Simulation summary

crystal  space group  method  remark  heat of formation [eV per atom]
Pt$_{2}$Sc$_{2}$Se$_{7}$  Fd$\bar{3}$m, #227  DFT (PBEsol)  -  -0.9
BaTiAsPO8  P3  r2SCAN meta-GGA  -  -2.7
In$_{3}$NP$_{2}$  Imm2, #44  DFT (PBEsol)  -  -0.1
ordered Mg$_{0.25}$Cd$_{0.75}$S$_{0.5}$Te$_{0.5}$  Cm, #8  SCAN+rVV10  doubtful: it includes the strain energy of another functional's geometry  -0.8
InGa4AlP4Sb2  Cm  SOGGA  -  -0.2
Zn$_{4}$CdMgS$_{2}$Se$_{4}$  P1, #1  WC  -  -0.7
AgTi$_{2}$Zr$_{3}$  P4/mmm, #123  vdW-DF2  doubtful: it includes the strain energy of another functional's geometry  0.0
CdMg$_{2}$S$_{2}$Se  Cmc2$_{1}$, #36  DFT-LDA  doubtful: it includes the strain energy of another functional's geometry  -1.1